{"compound": "RbCdBiBr2Cl4", "space_group": "C2", "method": "DFT-HSE06", "energy of mixing from RbCdBiBr6 and RbCdBiCl6 in the P312 structure [meV/atom]": 0.055}